Calculated properties

r²SCAN+rVV10 gives one NO molecule in OSG network (SiCOH) of composition Si₃₂C₁₆O₄₈H₃₂ whose bridging units are 25% CH₂ (most stable site in a single supercell, center 2.3 Å from the nearest unperturbed host atom, shortest guest–host distance d(N–H) = 2.57 Å) (remark: not checked against measurements; the glass is a bond-switching model; the search can miss sites where the gas takes an electron or reacts) an energy of solution from the gas phase (negative if energetically favourable) of -0.32 eV and a zero-point energy correction to the solution energy of 0.03 eV.

HISS + one-dimensional multiphonon theory with HSE06 coupling gives Os at the Hf position in monoclinic hafnium dioxide [P2₁/c, monoclinic] (μ_tot(q = +3) = 1 μB, μ_tot(q = +2) = 2 μB) (remark: the host also self-traps holes; the repulsion is overstated; such values missed their lab check badly, and real capture can be far faster) a σp (direct multiphonon, 300 K, q = +2) of 2.1e-23 cm².